{"compound": "interstitial fluorine in an amorphous HfO₂–amorphous SiO₂ dielectric stack between TiN(001) electrodes, O-rich by 1.7 atoms per nm²", "system": "2.0 Å from the electrode's outer plane at interface 2 (with the amorphous SiO2), 8.6×10¹³ per cm²", "method": "DFT (PBEsol)", "remark": "one site in one model", "number of electrons donated to the metal gate by the defect, Bader partitioning": -0.50, "charge state of the F atom by Bader charge partitioning [e]": -0.63}
{"compound": "Si_Hf in the TiN(001)/a-HfO₂/TiN(001) stack", "system": "3.1 Å from the electrode's outer plane at interface 1, in the amorphous HfO2, at a site bonded to 1 N + 5 O, 8.6×10¹³ per cm²", "method": "hybrid DFT (HSE06)", "remark": "one site in one model; the defect moves or rebonds away from this site", "number of electrons donated to the metal gate by the defect, Bader partitioning": -0.08, "charge state of the Si atom by Bader charge partitioning [e]": 3.30}